Relaxed structures from a DFT study of As on Al's site at the As core of the perfect 60° dislocation in AlAs (F-43m)

They can include metastable forms and reference structures, such as a clean host or a free molecule. Learned potentials proposed many of the starting structures, and made any amorphous part.

The defect in the dipole's cell (Al287As289), relaxed in r2SCAN:
576
Lattice="18.933 -19.7561 -0.9002 22.6942 19.7561 0.4501 0 0 16.0645" pbc="T T T"
As 24.829 -0.437 -0.267
As 23.028 -3.709 -0.015
Al 18.336 -2.875 -0.024
Al 25.336 -2.871 -0.012
As 20.886 -6.993 0.147
Al 23.195 -6.175 0.119
As 16.094 -3.745 0.069
As 30.357 -3.432 0.149
As 20.632 -16.876 0.209
Al 23.002 -16.045 0.201
As 23.2 -13.574 0.225
Al 25.564 -12.783 0.233
As 25.62 -10.287 0.21
Al 20.942 -9.457 0.211
Al 27.962 -9.452 0.246
As 27.975 -6.928 0.177
Al 16.269 -6.189 0.218
Al 30.311 -6 0.238
Al 16.125 -16.052 0.27
As 16.288 -13.596 0.328
Al 18.593 -12.749 0.262
As 18.636 -10.29 0.263
Al 14.071 -9.483 0.389
As 14.01 -7.055 0.397
Al 11.621 -2.992 0.423
Al 32.895 -2.766 0.449
As 11.096 -0.613 0.371
As 11.785 -10.301 0.515
Al 9.465 -6.372 0.624
As 40.457 -0.437 0.612
Al 35.961 0.434 0.648
As 7.144 -7.059 0.732
As 33.57 -0.368 0.712
As 9.453 -3.991 0.753
As 36.513 2.853 0.786
Al 5.131 -2.873 0.883
Al 34.492 7.044 0.904
Al 32.188 3.948 0.954
As 32.173 6.347 1.008
As 5.642 -0.464 1.071
Al 8.026 0.317 1.059
Al 1.197 0.445 1.052
As 8.584 2.684 1.07
As 29.925 3.12 1.068
Al 29.85 10.287 1.11
As 11.407 6.091 1.215
Al 27.588 7.086 1.177
As 13.697 9.48 1.242
As 27.548 9.507 1.202
As 11.415 3.461 1.327
As 25.336 6.188 1.298
Al 13.736 6.97 1.301
As 20.691 9.451 1.33
Al 16.042 10.294 1.31
Al 22.996 10.291 1.3
As 23.044 12.747 1.331
As 16.097 12.776 1.311
Al 25.348 13.601 1.288
As 16.298 2.848 1.447
Al 25.468 3.743 1.358
As 18.432 6.158 1.37
Al 20.739 6.989 1.359
Al 18.455 13.575 1.352
As 18.651 16.038 1.412
As 25.508 16.05 1.37
Al 21.026 16.886 1.417
As 14.439 -0.527 1.539
As 23.229 2.858 1.46
Al 18.599 3.692 1.462
Al 16.682 0.39 1.639
As 21.369 -0.44 1.719
As 28.27 -0.37 1.726
Al 23.63 0.421 1.702
As 19.524 -3.714 2.005
As 26.625 -3.659 2.038
Al 21.804 -2.88 1.965
Al 30.252 0.925 2.001
As 24.405 -6.981 2.142
Al 19.708 -6.17 2.148
Al 14.922 -2.919 2.061
Al 28.967 -2.769 2.09
Al 19.531 -16.036 2.228
Al 22.053 -12.746 2.235
As 22.108 -10.276 2.22
Al 24.439 -9.461 2.209
As 17.426 -7.011 2.226
Al 26.732 -6.142 2.163
As 17.201 -16.903 2.267
As 19.722 -13.576 2.264
Al 15.192 -12.739 2.35
As 29.131 -10.339 2.266
Al 17.494 -9.461 2.276
As 31.484 -6.893 2.274
As 15.206 -10.3 2.382
Al 12.863 -6.253 2.42
Al 33.866 -6.138 2.415
As 12.736 -3.834 2.414
Al 10.636 -9.529 2.544
As 34.029 -3.657 2.465
Al 36.465 -2.868 2.526
As 10.607 -7.128 2.608
As 37.014 -0.443 2.647
Al 39.387 0.423 2.631
Al 6.056 -6.213 2.763
Al 8.446 -3.095 2.795
Al 32.65 0.693 2.759
Al 35.514 3.785 2.813
As 6.133 -3.782 2.867
As 33.223 3.062 2.935
As 35.592 6.211 2.892
Al 31.036 7.112 3.037
As 9 -0.719 3.066
As 2.262 -0.412 3.061
Al 4.638 0.436 3.095
As 5.172 2.866 3.124
Al 7.602 3.594 3.102
Al 28.778 3.911 3.103
As 7.789 6.096 3.139
As 31.002 9.518 3.097
As 28.744 6.319 3.168
Al 10.163 6.883 3.223
Al 12.514 10.33 3.232
Al 26.419 10.319 3.227
As 14.924 6.145 3.337
Al 24.186 7.013 3.312
As 17.21 9.458 3.326
As 24.135 9.463 3.3
Al 19.538 10.278 3.34
As 26.445 12.756 3.28
Al 21.926 13.583 3.35
As 12.847 2.733 3.394
As 26.614 2.905 3.369
As 21.905 6.162 3.371
Al 17.248 6.984 3.37
As 19.597 12.744 3.357
As 22.121 16.041 3.417
Al 24.457 16.913 3.397
Al 13.177 0.249 3.463
As 19.792 2.861 3.497
Al 15.118 3.666 3.451
Al 22.068 3.706 3.459
As 17.9 -0.441 3.691
As 24.829 -0.436 3.749
Al 20.169 0.412 3.692
Al 27.052 0.492 3.689
As 23.028 -3.709 4.002
Al 18.337 -2.875 3.993
Al 25.336 -2.871 4.004
Al 23.195 -6.174 4.135
As 16.096 -3.746 4.089
As 20.63 -16.875 4.234
Al 22.999 -16.041 4.231
As 23.203 -13.571 4.243
Al 25.57 -12.787 4.242
As 25.623 -10.29 4.224
Al 20.942 -9.456 4.226
As 20.886 -6.992 4.163
As 27.976 -6.929 4.192
Al 16.27 -6.189 4.235
As 30.357 -3.432 4.165
Al 16.124 -16.051 4.287
As 16.287 -13.595 4.345
Al 18.593 -12.748 4.278
As 18.635 -10.289 4.279
Al 27.966 -9.454 4.259
Al 30.311 -5.999 4.254
As 11.109 -0.6 4.344
Al 14.071 -9.482 4.403
As 14.01 -7.054 4.411
Al 11.619 -2.986 4.439
As 11.784 -10.301 4.531
Al 32.895 -2.765 4.466
Al 9.465 -6.367 4.64
As 40.457 -0.438 4.632
As 7.146 -7.057 4.749
As 33.568 -0.367 4.728
Al 35.96 0.435 4.665
As 9.451 -3.983 4.767
As 36.512 2.854 4.803
Al 5.165 -2.842 4.898
Al 34.491 7.044 4.919
Al 32.187 3.948 4.969
As 32.173 6.348 5.023
As 5.744 -0.43 5.089
Al 8.196 0.336 5.077
Al 1.196 0.445 5.076
As 8.853 2.76 5.109
As 29.925 3.12 5.083
Al 29.851 10.289 5.126
As 11.346 6.005 5.242
Al 27.589 7.086 5.194
As 27.549 9.508 5.219
Al 11.37 3.461 5.267
As 25.337 6.189 5.315
Al 13.678 6.934 5.316
As 13.681 9.454 5.258
As 20.693 9.453 5.347
Al 16.028 10.278 5.326
Al 22.999 10.295 5.317
As 16.09 12.764 5.328
As 23.051 12.752 5.347
Al 25.357 13.611 5.304
Al 25.469 3.743 5.376
As 18.434 6.158 5.391
Al 20.739 6.991 5.377
Al 18.45 13.569 5.369
As 18.649 16.033 5.43
As 25.535 16.064 5.386
Al 21.024 16.884 5.436
As 16.315 2.846 5.493
As 23.23 2.859 5.48
Al 18.609 3.693 5.497
As 14.437 -0.528 5.567
As 21.369 -0.44 5.738
As 28.269 -0.371 5.742
Al 16.683 0.389 5.66
Al 23.631 0.421 5.72
As 19.523 -3.713 6.023
Al 21.804 -2.88 5.982
Al 30.25 0.925 6.017
As 26.625 -3.66 6.054
Al 14.923 -2.919 6.082
Al 28.967 -2.769 6.105
Al 19.529 -16.033 6.247
Al 22.054 -12.742 6.25
As 22.108 -10.273 6.236
Al 24.44 -9.462 6.223
As 17.426 -7.009 6.243
As 24.406 -6.982 6.157
Al 19.708 -6.169 6.164
Al 26.732 -6.143 6.178
As 17.199 -16.902 6.285
As 19.722 -13.573 6.28
As 29.128 -10.332 6.285
Al 17.493 -9.458 6.292
As 31.483 -6.894 6.289
Al 15.191 -12.737 6.365
As 15.206 -10.298 6.397
Al 12.864 -6.255 6.434
Al 33.865 -6.14 6.431
As 12.736 -3.836 6.426
As 34.029 -3.658 6.481
Al 36.464 -2.869 6.542
Al 10.636 -9.529 6.559
As 10.606 -7.127 6.623
Al 39.386 0.423 6.648
As 37.013 -0.443 6.663
Al 6.055 -6.212 6.779
Al 8.445 -3.101 6.813
Al 32.648 0.694 6.775
Al 35.511 3.786 6.828
As 6.132 -3.78 6.886
As 35.592 6.212 6.908
As 33.22 3.063 6.95
As 9.01 -0.728 7.113
As 2.289 -0.41 7.069
Al 4.675 0.439 7.094
As 5.237 2.87 7.118
Al 7.681 3.619 7.128
Al 28.779 3.911 7.12
Al 31.037 7.112 7.053
As 31.002 9.518 7.113
As 7.79 6.114 7.161
As 28.745 6.319 7.184
Al 10.163 6.894 7.231
Al 12.511 10.328 7.247
Al 26.419 10.32 7.243
As 12.671 2.731 7.318
As 14.895 6.129 7.346
Al 24.186 7.013 7.329
As 17.2 9.447 7.341
As 24.135 9.463 7.317
As 26.445 12.756 7.296
As 26.616 2.904 7.385
Al 15.002 3.643 7.429
As 21.905 6.162 7.389
Al 17.227 6.969 7.382
Al 19.531 10.272 7.355
As 19.595 12.739 7.373
Al 21.926 13.582 7.365
As 22.128 16.04 7.431
Al 24.468 16.916 7.408
Al 13.135 0.266 7.464
As 19.797 2.859 7.524
Al 22.071 3.706 7.481
As 17.897 -0.441 7.713
Al 20.167 0.41 7.711
Al 27.053 0.491 7.706
As 24.83 -0.437 7.766
As 23.028 -3.709 8.018
Al 18.336 -2.874 8.011
Al 25.336 -2.871 8.02
As 16.095 -3.745 8.109
As 20.653 -16.874 8.238
Al 23.032 -16.043 8.228
As 25.622 -10.286 8.241
Al 20.941 -9.453 8.242
As 20.886 -6.99 8.179
As 27.975 -6.927 8.208
Al 23.196 -6.174 8.151
As 30.356 -3.432 8.181
Al 16.115 -16.048 8.299
As 23.203 -13.572 8.256
Al 25.564 -12.781 8.264
Al 18.591 -12.744 8.293
As 18.634 -10.285 8.295
Al 27.965 -9.45 8.276
Al 16.269 -6.188 8.253
Al 30.31 -6 8.269
As 16.286 -13.593 8.36
Al 14.071 -9.482 8.42
As 14.009 -7.054 8.426
As 11.112 -0.628 8.383
As 11.785 -10.301 8.546
Al 11.622 -3.007 8.457
Al 32.893 -2.766 8.481
As 40.467 -0.438 8.643
Al 9.463 -6.372 8.656
As 33.565 -0.368 8.744
Al 35.956 0.435 8.68
As 7.143 -7.059 8.764
As 9.448 -3.989 8.785
As 36.506 2.854 8.817
Al 5.163 -2.842 8.918
Al 34.491 7.044 8.935
Al 32.188 3.948 8.986
As 32.174 6.347 9.04
As 5.738 -0.428 9.11
Al 8.181 0.338 9.11
Al 1.211 0.446 9.082
As 29.926 3.12 9.099
Al 29.85 10.287 9.142
As 8.848 2.757 9.155
Al 27.589 7.086 9.21
As 27.549 9.507 9.235
Al 11.354 3.455 9.296
As 11.335 6.005 9.26
As 25.338 6.188 9.331
Al 13.666 6.931 9.331
As 13.677 9.452 9.273
Al 16.024 10.274 9.341
Al 22.995 10.292 9.332
As 16.09 12.762 9.344
Al 25.356 13.611 9.32
Al 25.472 3.743 9.393
As 18.421 6.153 9.402
Al 20.73 6.986 9.391
As 20.688 9.448 9.362
As 23.049 12.75 9.363
Al 18.45 13.568 9.384
As 18.652 16.033 9.444
As 25.534 16.063 9.402
Al 21.029 16.884 9.448
As 16.254 2.845 9.478
As 23.235 2.857 9.498
Al 18.567 3.687 9.498
As 14.415 -0.519 9.573
Al 16.662 0.392 9.673
Al 23.631 0.419 9.736
As 21.369 -0.442 9.755
As 28.271 -0.371 9.758
As 19.523 -3.713 10.041
Al 21.804 -2.881 9.998
Al 30.251 0.925 10.033
As 26.625 -3.659 10.07
Al 14.915 -2.91 10.095
Al 28.968 -2.769 10.122
Al 19.522 -16.033 10.242
As 22.107 -10.272 10.25
Al 24.439 -9.46 10.24
As 24.405 -6.981 10.173
Al 19.708 -6.169 10.181
Al 26.732 -6.141 10.195
As 17.195 -16.902 10.29
As 19.721 -13.573 10.291
Al 22.051 -12.74 10.263
As 29.125 -10.329 10.303
Al 17.493 -9.458 10.31
As 17.425 -7.008 10.262
As 31.483 -6.894 10.305
Al 15.191 -12.737 10.382
As 15.206 -10.298 10.414
Al 33.864 -6.141 10.446
As 12.736 -3.842 10.448
Al 12.864 -6.26 10.453
As 34.028 -3.659 10.495
Al 10.636 -9.531 10.576
As 10.606 -7.13 10.639
Al 36.464 -2.869 10.555
As 37.012 -0.443 10.675
Al 39.384 0.423 10.654
Al 6.054 -6.214 10.795
Al 8.444 -3.104 10.831
Al 32.649 0.694 10.793
Al 35.512 3.786 10.846
As 6.131 -3.781 10.903
As 35.592 6.212 10.924
As 33.221 3.063 10.968
As 9.005 -0.73 11.14
As 2.284 -0.411 11.085
Al 4.668 0.439 11.115
As 5.225 2.871 11.137
Al 28.781 3.911 11.137
Al 31.037 7.111 11.069
As 31.002 9.517 11.129
Al 7.665 3.622 11.161
As 7.784 6.117 11.181
As 28.746 6.318 11.2
Al 10.156 6.899 11.244
Al 24.184 7.012 11.343
As 24.133 9.462 11.331
Al 12.51 10.329 11.262
Al 26.418 10.319 11.258
As 26.444 12.755 11.312
As 12.657 2.733 11.357
As 26.618 2.904 11.402
Al 14.991 3.643 11.448
As 14.891 6.129 11.361
As 21.902 6.16 11.401
Al 17.224 6.968 11.398
As 17.199 9.446 11.357
Al 19.53 10.271 11.371
As 19.594 12.738 11.388
Al 21.925 13.581 11.38
As 22.126 16.039 11.447
Al 24.465 16.915 11.424
Al 13.126 0.267 11.484
As 19.782 2.859 11.521
Al 22.061 3.704 11.488
As 17.889 -0.439 11.723
Al 20.16 0.411 11.723
Al 27.054 0.491 11.722
As 24.831 -0.438 11.782
As 23.029 -3.71 12.034
Al 18.333 -2.872 12.026
Al 25.337 -2.872 12.037
As 16.09 -3.739 12.123
As 20.615 -16.876 12.241
Al 22.975 -16.037 12.221
As 20.886 -6.993 12.196
As 27.975 -6.926 12.225
Al 23.196 -6.175 12.168
As 30.357 -3.431 12.197
Al 16.124 -16.051 12.315
As 23.196 -13.568 12.268
Al 25.561 -12.778 12.284
Al 18.593 -12.749 12.309
As 18.636 -10.29 12.311
As 25.62 -10.284 12.258
Al 20.942 -9.457 12.259
Al 27.963 -9.448 12.294
Al 16.267 -6.184 12.269
Al 30.311 -5.998 12.285
As 16.287 -13.595 12.376
Al 14.072 -9.483 12.437
As 14.01 -7.056 12.445
As 11.106 -0.628 12.41
Al 11.618 -3.007 12.475
Al 32.895 -2.765 12.496
As 11.785 -10.301 12.563
Al 9.463 -6.376 12.672
As 40.453 -0.439 12.655
Al 35.961 0.435 12.695
As 7.143 -7.061 12.78
As 9.447 -3.994 12.801
As 33.569 -0.367 12.76
As 36.513 2.854 12.834
Al 5.16 -2.845 12.935
Al 32.189 3.948 13.003
Al 34.492 7.044 12.952
As 5.73 -0.431 13.128
Al 8.175 0.335 13.139
Al 1.19 0.444 13.089
As 29.927 3.119 13.117
As 32.174 6.348 13.056
As 8.819 2.76 13.188
Al 27.588 7.084 13.225
Al 29.849 10.285 13.158
Al 11.32 3.475 13.323
As 11.336 6.013 13.272
As 25.336 6.187 13.346
Al 13.672 6.935 13.346
As 13.678 9.454 13.289
As 27.547 9.505 13.25
Al 22.997 10.293 13.347
Al 25.355 13.609 13.336
Al 25.468 3.742 13.406
As 18.428 6.155 13.414
Al 20.736 6.988 13.405
As 20.691 9.45 13.377
Al 16.027 10.276 13.357
As 16.089 12.763 13.359
As 23.049 12.75 13.379
Al 18.449 13.568 13.399
As 25.531 16.062 13.419
As 16.272 2.847 13.484
As 23.229 2.857 13.507
Al 18.581 3.689 13.507
As 18.647 16.032 13.459
Al 21.022 16.883 13.461
As 14.414 -0.508 13.593
Al 16.666 0.393 13.69
Al 23.63 0.42 13.75
As 21.368 -0.441 13.766
As 28.271 -0.371 13.775
Al 21.803 -2.881 14.013
As 19.523 -3.714 14.053
As 26.625 -3.659 14.087
Al 14.914 -2.905 14.112
Al 28.968 -2.769 14.138
Al 30.253 0.925 14.051
As 24.405 -6.981 14.19
Al 19.708 -6.17 14.196
Al 26.732 -6.142 14.212
As 17.2 -16.903 14.312
Al 19.53 -16.036 14.27
As 19.722 -13.576 14.31
Al 22.052 -12.746 14.282
As 22.108 -10.276 14.268
As 29.126 -10.332 14.32
Al 17.494 -9.461 14.324
Al 24.438 -9.461 14.258
As 17.426 -7.011 14.274
As 31.483 -6.893 14.321
Al 15.192 -12.739 14.398
As 15.206 -10.3 14.431
Al 12.865 -6.258 14.47
Al 33.866 -6.138 14.462
As 12.737 -3.84 14.465
As 34.029 -3.657 14.512
Al 10.636 -9.531 14.592
Al 36.465 -2.868 14.572
As 10.607 -7.129 14.656
As 37.013 -0.443 14.693
Al 39.387 0.422 14.675
Al 6.054 -6.217 14.81
Al 8.445 -3.105 14.848
Al 32.651 0.694 14.808
As 6.13 -3.786 14.919
Al 35.515 3.785 14.861
As 35.593 6.211 14.941
As 33.224 3.062 14.984
As 2.253 -0.414 15.094
Al 4.623 0.435 15.114
As 5.135 2.868 15.12
Al 31.036 7.111 15.085
As 31.002 9.517 15.146
As 8.992 -0.734 15.168
Al 7.545 3.603 15.16
Al 28.779 3.911 15.152
As 7.776 6.103 15.196
As 28.744 6.318 15.216
Al 10.151 6.892 15.248
As 12.743 2.758 15.341
As 24.133 9.462 15.347
Al 12.512 10.331 15.278
Al 26.418 10.318 15.274
As 26.443 12.754 15.328
As 26.615 2.904 15.417
As 14.917 6.147 15.371
As 21.903 6.161 15.417
Al 17.246 6.979 15.412
Al 24.185 7.012 15.359
As 17.207 9.455 15.372
Al 19.536 10.276 15.386
As 19.595 12.741 15.404
Al 21.924 13.581 15.395
Al 24.454 16.911 15.437
Al 13.134 0.252 15.524
As 19.789 2.859 15.535
Al 15.064 3.67 15.471
Al 22.065 3.705 15.503
As 22.118 16.039 15.461
As 17.898 -0.441 15.736
Al 20.167 0.411 15.737
Al 27.052 0.491 15.737
